First-principles data

An In atom (bonded to 5 O at 2.05 to 2.38 Å) in InGaZnO<sub>4</sub> (amorphous, low density, 5.53 g/cm³) (defect-free, quenched sample 3) was studied in DFT-r2SCAN (remark: such values missed their lab check, which had only other elements; a learned potential made the glass), where its quadrupole coupling C_Q of ¹¹⁵In equals 152 MHz and its field-gradient asymmetry η equals 0.67.